Calculated properties

HSE06 ΔSCF on r2SCAN geometries predicts that the Sn_{In} defect in cubic In2O3 (charge +1, on the In site with 6 O at 2.18 Å, atom: In with 6 O at 2.12 to 2.27 Å, 3.4 Å from the defect) (remark: such values missed their lab check, which had only other elements) has a core-level In 3d binding-energy shift (relative to the same site in the perfect crystal) of 0.44 eV and a core-level In 3d binding-energy shift (relative to the mean over In's sites in the perfect crystal) of 0.46 eV.
r²SCAN gives the Ge_{Al}–V_{N} center in AlN (q = 0) (remark: the vacancy's electrons may be shared out unevenly) a Bader charge of Al (mean over 2 atoms 2.3 Å from the defect's centre) of 1.90 e, a Bader charge of Al (one atom 2.4 Å from the defect's centre) of 1.85 e, a Bader charge of N (mean over 3 atoms 2.5 Å from the defect's centre) of -2.18 e, a Bader charge of N (mean over 6 atoms 3.2 Å from the defect's centre) of -2.40 e, a Bader charge of Al (mean over 2 atoms 3.2 Å from the defect's centre) of 2.41 e and a Bader charge of Al (one atom 4.0 Å from the defect's centre) of 2.41 e.
r²SCAN predicts that the Re_{Ga} defect in InGaZnO4 [P2/m, No. 10] (cation-ordered cell, M = 1 μB at charge +3, M = 2 μB at charge +2) (remark: such barriers missed their lab check, and real ones can be far lower) has a Marcus capture barrier (electron capture at charge +3) of 0.07 eV, a classical capture barrier from the configuration-coordinate curves (hole capture at charge +2) of 0.05 eV and a Marcus capture barrier (hole capture at charge +2) of 0.05 eV.
rev-vdW-DF2 gives an adlayer of atomic H on Ir(111) (1.03 nm² cell) a work function (23.3 per nm²) of 4.86 eV and a mean Bader charge per adsorbate (23.3 per nm²) of -0.05 e.
transition-state theory on HSE06-D3(BJ)//r2SCAN+rVV10 gives the reaction O-H* + HfCl4 → O-HfCl3* + HCl at a full inhibitor layer of bis(dimethylamino)dimethylsilane (bound by SiMe2(NMe2)2 + H* → SiC4H12N* + C2H7N; 2.1 per nm²) on amorphous SiO2 with 4.1×10¹⁴ OH/cm² (surface cell area 1.45 nm², p = 10 Pa) (remark: not checked against measurements; one patch of a glass that a learned potential made; the slab has a lower form; with estimated vibrations) a Arrhenius activation energy of desorption of the gaseous product (250 °C) of 0.31 eV and a log10 of the rate constant of desorption of the gaseous product in s⁻¹ (250 °C) of 12.6.
ωB97M-V//r2SCAN+rVV10 predicts that the reaction CH3* + H* → CH4(g) (recombinative desorption) at a threefold atom at the trench's edge and the dimer atom that it bears (Ga-CH3 and As-H) on otherwise clean GaAs(001) with the β2(2×4) reconstruction (surface supercell of 2.55 nm²) (remark: not checked against measurements; the surface rearranged as it relaxed) has a reaction energy (to the separated products) of 0.15 eV, a reaction energy (to the adsorbed products, before desorption) of -0.10 eV and a desorption energy of the gaseous product of 0.25 eV.
LAK on r2SCAN geometries gives zinc-blende SiC (3C, F-43m) with 3.12% Bi substitution on the C sublattice (1.5×10²¹ dopants/cm³) (without spin-orbit coupling, periodic arrangement of neutral dopant atoms, undoped bulk r2SCAN cell dimensions) (remark: not checked against measurements) a shift of the conduction band edge on doping (aligned at the host's cores) of -0.192 eV, a spectral weight kept by the conduction band edge of 95 % and a share of the conduction band edge on Bi of 3.5 %.
scalar-relativistic r2SCAN gives a free pair of neutral potassium and xenon atoms (lowest state identified, spin-unrestricted SCF) a net number of unpaired spins (0.6 Å apart) of 1, a net number of unpaired spins (0.7 Å apart) of 1, a net number of unpaired spins (0.8 Å apart) of 1, a net number of unpaired spins (0.9 Å apart) of 1, a net number of unpaired spins (1 Å apart) of 1 and a net number of unpaired spins (1.1 Å apart) of 3.
r2SCAN+rVV10//rev-vdW-DF2 predicts that atomic O adsorbed on Si-terminated MnP-type RhSi(011) (axes b < a < c) (remark: the same calculation in rev-vdW-DF2 missed its lab check) has a formation energy (against H2O(g) and H2(g)) of 0.18 eV.
LAK on r2SCAN geometries gives an In atom (neighbours O at 2.08, 2.13, 2.14, 2.14 and 2.16 Å; nearest metal Ga at 3.12 Å; 4.3 Å from the defect) at an O vacancy (charge +1; the missing O was bonded to 1 In and 2 Ga; nearest metals Ga at 1.6 Å, Ga at 2.0 Å, In at 2.5 Å, Zn at 3.4 Å and Zn at 3.5 Å) in amorphous In-Ga-Zn oxide (In:Ga:Zn = 2:1:2) (remark: a learned potential made the glass; the structure isn't a minimum in HSE06; it may ionize in a larger cell; this form is never the stable one in HSE06) a net s spin on the atom (in its PAW sphere) of 0.002 electrons, a net p spin on the atom (in its PAW sphere) of 0.001 electrons and a net d spin on the atom (in its PAW sphere) of 0.000 electrons.
r2SCAN+rVV10//rev-vdW-DF2 predicts that the reaction Ru(Me-amd)2* + H* → Ru(Me-amd)* + HMe-amd* on Ru/Si-terminated CsCl-type RuSi(110) (HMe-amd: N,N'-dimethylacetamidine, Me-amd: N,N'-dimethylacetamidinate) (remark: the same calculation in rev-vdW-DF2 missed its lab check; the barrier may be far too high, as the path may not begin at the reactant's lowest pose; DFT didn't follow the whole path) has an activation barrier from the separately adsorbed reactants of 2.21 eV.
RPA@PBEsol//r2SCAN+rVV10 predicts that H2S on a Ge(100)-(2×1) slab whose dimer atoms each carry one H (not dissociated, surface concentration 0.78E14 cm-2) (remark: not checked against measurements) has an adsorption energy (negative if bound) of -0.17 eV.
detailed balance with unit sticking on optB88-vdW//rev-vdW-DF2 predicts that the CH2CH2CH2CHCH ring adsorbed on the silicon-terminated (210) face of HfSi (axes ordered b < c < a) (remark: the same calculation in rev-vdW-DF2 missed its lab check on binding energies) has a log10 of the desorption rate constant in s⁻¹ (200 °C) of 6.7, a log10 of the desorption rate constant in s⁻¹ (300 °C) of 8.4 and a log10 of the desorption rate constant in s⁻¹ (400 °C) of 9.6.
PBEsol ΔSCF on HSE06 geometries predicts that a Si atom (bonded to 4 Si at 2.32 to 2.39 Å; 2.5 Å from the defect's centre; 1.4 Å into the Si from the interface) at an O vacancy with added H (charge 0; spin moment 1 μB; 1.1 Å into the Si from the interface) in a stack of SiO2 on (001) silicon (model 2) (remark: atoms' shifts narrowly missed their lab check; one small model of the interface; the mean of any spin-split line; the passivant doesn't stay bonded at the defect; the frozen core made Si's shifts 12% too large in test molecules) has a core-level Si 2p binding-energy shift (relative to the mean line inside the Si without the defect) of -0.21 eV.
r2SCAN+rVV10 predicts that a Ru monomer at a triangular-microfacet B step of Ru(0001) with every third edge atom replaced by Sb (remark: this method missed its lab check on metal adatoms; the adatom is metastable, as it's lower once it enters or rearranges the surface; the program warned about an electronic state; functionals disagree on its spin; the slab's magnetism may be an artefact; the added element's arrangement is assumed) has an adsorption energy at the step's foot, from the free atom (negative if bound) of -5.798 eV.
RPBE gives Bi (isolated adatom) on TaN (cubic phase, bare (100) surface, distorted) (unreacted adsorbed state) (remark: the same calculation in r2SCAN+rVV10 missed its lab check; a soft, vacancy-free slab, unlike the real crystal) a binding energy against the free atom (positive if bound) of 2.07 eV.
ωB97X-D3(BJ) gives the gas-phase ligand exchange Rh(acac)(cod) + Al(CH3)3 → Rh(CH3)(cod) + Al(acac)(CH3)2 (acac: acetylacetonate, cod: 1,5-cyclooctadiene) a transition-state entropy at 298 K and 1 bar (relative to the separated reactants, singlet path, step 2 of 2) of -211.7 J/(mol K) and a zero-point contribution to the transition-state enthalpy (relative to the separated reactants, singlet path, step 2 of 2) of 8.9 kJ/mol.
ωB97X-D3(BJ) gives gaseous SbH2(OMe)⁻ (doublet, anion of: dihydrido(methoxo)antimony) a Sb-H distance (center to ligand) of 1.723 Å, a Sb-O distance of 2.209 Å, a H-Sb-H angle of 94 degrees and a H-Sb-O angle of 84 degrees.
GGA-PBEsol gives the edge-character basal-slip ⟨a⟩ dislocation in Ti [P6_3/mmc, No. 194] (1/3⟨11-20⟩(0001) slip system, line direction ξ = ⟨1-100⟩, dipole supercell with cores 25 Å apart) (remark: not checked against measurements; includes a splitting whose width the cell sets) a core energy (core radius b) of 0.267 eV/Å.
LAK on r2SCAN geometries predicts that a Ga atom (bonded to 5 O; to 6 O without the defect; 2.49 Å from the defect) at an O vacancy (charge +2; the missing O was bonded to 1 In and 2 Ga; nearest metals Ga at 2.0 Å, In at 2.4 Å, Ga at 2.5 Å, Ga at 3.4 Å and Ga at 3.7 Å) in a-InGaO (In:Ga = 1:5) (remark: such values missed their lab check; a learned potential made the glass; the structure isn't a minimum in HSE06; includes a lasting rearrangement of the glass) has a quadrupole coupling C_Q of ⁷¹Ga of 24.4 MHz.
HSE06 ΔSCF on r2SCAN+rVV10 geometries gives a C atom (in C3H9Si; bonded to 3 H and Si; one of 3 alike) of reacted SiHMe3 (split into C3H9Si (on O) and H (on Zr)) on pristine monoclinic ZrO2(-111) (at a coverage of 0.75/nm²) (remark: its lab check passed, but had no case like this; other products may be lower) a core-level C 1s binding energy (from the vacuum level of the adsorbate-free surface, calibrated to one measured line) of 289.29 eV.
r2SCAN on HSE06 geometries predicts that interstitial Mo in monoclinic HfO2 [P21/c] (charge +2, spin 1, about Ci symmetry, nucleus: O with 4 Hf at 2.16 to 2.30 Å, 3.12 Å from the atom with the most spin, mean of 2 alike) (remark: the ground state is unsure) has a quadrupole coupling eQVzz/h of ¹⁷O of -0.79 MHz and a net spin on the atom (in its Voronoi cell) of 0.023 electrons.
PBEsol on rescaled r2SCAN geometries gives a substrate-free layer, 0.43 nm thick, parallel to the (001) plane of TiSi2 [Fddd, No. 70] (a < b < c setting, 2 atomic planes, 300 K, I ∥ [1-10]) (remark: not checked against measurements) a ballistic conductance per width of 4.77 G₀/nm, a ballistic conductance per cross-sectional area of 0.870 ×10¹⁵ S/m², a ratio to the bulk's ballistic conductance per area of 1.39 and a ratio to the bulk's conductivity (at the same constant relaxation time) of 0.944.
ωB97X-D3(BJ) predicts that gaseous SF4⁻ (doublet, anion of: sulfur tetrafluoride) has a S-F distance (center to ligand) of 1.754 Å, a smallest F-S-F angle of 89 degrees and a largest F-S-F angle of 163 degrees.
ωB97M-V//ωB97X-D3(BJ) predicts that the gas-phase dissociation Sc(SiMe3)Cl2⁺ (rearranged) → ScCl2⁺ + SiMe3 (remark: not checked against measurements) has a dissociation energy at 0 K of 2.16 eV.
HSE06 + transition-state theory with a kT/h prefactor predicts that an O vacancy near the interface of La-doped HfO2/SiO2 on Si(001) (4.8 Å into the amorphous HfO2 from interface 2, the first interface of SiO2 with HfO2, total charge +1, reaction: H in the O vacancy → the vacancy + H on a nearby anion) (remark: one path at one site in one model; not checked against measurements) has a log10 of the zero-point-corrected forward rate per second (at 125 °C) of -21.8 and a log10 of the zero-point-corrected forward rate per second (at 400 °C) of -7.4.
r2SCAN + dilute-defect thermodynamics predicts that the Nb_{Al} defect in Al3Nb [I4/mmm, No. 139] (Al 2b site, D0_22 structure) (remark: not checked against measurements) has an effective formation energy at low temperature (stoichiometric crystal) of 1.87 eV.
r2SCAN-D4//PBE0-D3(BJ) gives the gas-phase reaction ReCp(CO)2(py) → ReCp(CO)2 + pyridine (py: pyridine) (remark: not checked against measurements) a bond dissociation enthalpy at 298 K of 192.8 kJ/mol.
scalar-relativistic MP2 predicts that an isolated Sc⁰–Sc⁰ atom pair (head-on impact, CM-frame energies, lowest electronic state obtained) (remark: not checked against measurements) has a distance of closest approach (at 1 eV) of 1.820 Å, a distance of closest approach (at 3 eV) of 1.681 Å, a distance of closest approach (at 30 eV) of 1.228 Å, a distance of closest approach (at 100 eV) of 0.941 Å, a distance of closest approach (at 300 eV) of 0.711 Å and a distance of closest approach (at 1000 eV) of 0.483 Å.
transition-state theory on optB88-vdW//r2SCAN+rVV10 gives the reaction Hf(NMe2)4 → C8H23HfN4* + H* (by C-H scission; Hf(NMe2)4 = tetrakis(dimethylamido)hafnium) at a full inhibitor layer of pyridine (bound by pyridine → C5H4N* + ½ H2; 4.7 per nm²) on bare W(110) (1.48 nm² cell, gas at 10 Pa) (remark: not checked against measurements; the inhibitors move aside, over an unknown barrier; with estimated vibrations) a Arrhenius activation energy of the reaction from the adsorbed state (250 °C) of 2.19 eV, a log10 of the rate constant of the reaction from the adsorbed state in s⁻¹ (250 °C) of -12.6, a log10 of the reverse rate constant in s⁻¹ (250 °C) of 4.3 and a log10 of the reaction probability per collision (250 °C) of -24.6.
ωB97M-V/SMD//B3LYP-D4 gives the second transition state in the aqueous oxidation of the Si-H bond of SiH(SiH3)2-H (a cluster model of silicon) by HO2⁻ (1 further explicit water, etchant at 1 mol/L, multistep oxidation; at this point: H-O forms, Si-H breaks and O-O breaks) (remark: probably too high, as this functional overestimates saddles with a long O-O bond) a Si-H Wiberg bond order (bond to the leaving group) of 0.50, an intrinsic atomic orbital charge on the central Si of 0.53 e and an intrinsic atomic orbital charge on the leaving H of -0.17 e.
HSE gives Sn-doped m-HfO2 (P21/c), 6.25 cat% Sn (unstressed, disorder represented by a single Hf30Sn2O64 quasirandom cell) (remark: not checked against measurements) a shortest edge of the pseudocubic cell of 5.127 Å, a middle edge of the pseudocubic cell of 5.162 Å and a longest edge of the pseudocubic cell of 5.314 Å.